crystal & symmetry & case & method & result \\
\hline
LaWN3 (lanthanum tungsten nitride) & Pna21 & gap: G0W0, wavelength: 589, thickness: 500 & r2SCAN with independent particles and G0W0's gap, at long wavelengths & independent-particle refractive index in the long-wavelength limit 3.31; long-wavelength birefringence in the independent-particle approximation 0.337 \\
Nb2V3Ir & P63/mmc & - & r2SCAN & net spin moment 0.00 μ_B/atom \\
FeBrCl2 & C2/m & - & r2SCAN+rVV10 & formation energy per atom -0.99 eV per atom \\
TiOsSi & Ima2 & - & PBE & V/N 14.4 Å³/atom \\
KTlCr2F6 & I422 & - & r2SCAN+U & net spin moment 0.00 μ_B/atom \\
KTlSe2 & R-3m & - & HSE06 & theoretical smallest direct gap 1.01 eV \\
Ag3Ni2F7 & Amm2 & - & r2SCAN+U & maximum atomic magnetic moment μ_max 1.73 Bohr magnetons; magnetic polarization J 0.00 T; FM stabilisation energy against the most favourable competing order -6.8 meV per magnetic atom \\
FeNi3Be4 & P4/mmm & - & r2SCAN & formation energy per atom -0.37 eV per atom \\